Simulation summary

SiI2(CH3)2 adsorbed on Mo(110)
functional: detailed balance with unit sticking on r²SCAN+rVV10//rev-vdW-DF2
remark: the same calculation in rev-vdW-DF2 missed its lab check on binding energies; some starts fell apart, so it may be short-lived
log10 of the rate constant for desorption in s⁻¹ at 200 °C: 0.0
log10 of the rate constant for desorption in s⁻¹ at 300 °C: 2.8
log10 of the rate constant for desorption in s⁻¹ at 400 °C: 4.8

cyclo[CH2CH2CH2CH2CH2CH2] adsorbed on Si-terminated hexagonal MoSi2(10-11)
functional: detailed balance with unit sticking on r²SCAN+rVV10//rev-vdW-DF2
remark: the same calculation in rev-vdW-DF2 missed its lab check on binding energies
log10 of the rate constant for desorption in s⁻¹ at 200 °C: 10.7
log10 of the rate constant for desorption in s⁻¹ at 300 °C: 11.4
log10 of the rate constant for desorption in s⁻¹ at 400 °C: 11.8